| crystal | case | theory | remark | quadrupole coupling C_Q of ¹⁷O [MHz] |
|---|---|---|---|---|
| low-density amorphous InGaZnO4 (5.53 g/cm³) | O atom (bonded to 3 Ga; 2.99 Å from the defect) at interstitial H (charge -1; as H on metal; nearest metals Zn at 1.6 Å, Ga at 2.0 Å, Zn at 3.0 Å, Zn at 3.1 Å and In at 3.2 Å) | LAK on r2SCAN geometries | such values missed their lab check; a learned potential made the glass; usually not the lowest form at this charge | 5.41 |